First-principles data

Task: estimate the r²SCAN result for Ca2ScTaN4 in P2/m.
Answer: volume 12.4 Å³ per atom